Formula	Symmetry	System	Functional	Specific surface energy [J/m²]
MgCu₆Al₆	No. 71	(010) face	r²SCAN	1.3